Compound; Case; Theory; Remark; Total spin moment in charge state +1 [Bohr magnetons]; Hirshfeld spin moment of the O atom carrying the most spin, charge state +1 [Bohr magnetons]
V_O–2H complex near the interface of a-SiO2 on a-InGaZnO4; z = 0.3 Å into amorphous SiO2, with z = 0 at interface 1; HSE; one site in one model; 1; 0.60